Calculated properties

Within RPBE ΔSCF on r2SCAN+rVV10 geometries, a surface W atom (bonded to 10 W, and to Si of the adsorbate; 0.1 Å above the adsorbate-free surface's top heavy atom; one of 3 alike) beside reacted Si(nPr)Cl3 (split into C3H7Si (on W) and 3 × Cl (on W)) on bare W(110) slab (surface coverage 0.88 nm⁻²) (remark: its lab check passed, but had no case like this; other products may be lower) is found to have a core-level W 4f7/2 binding energy (from the Fermi level, calibrated to one measured line) of 31.22 eV and a core-level W 4f7/2 binding-energy shift (relative to the substrate's own line) of -0.17 eV.